Computed values

We ran r2SCAN meta-GGA on La8Zn2Al [C2/m] and found that its partial DOS of La 5d states at EF per eV and La atom is 0.98, its partial DOS of La 4f states at EF per eV and La atom is 0.11, its partial DOS of Zn 3d states at EF per eV and Zn atom is 0.015 and its partial DOS of Al 3p states at EF per eV and Al atom is 0.31.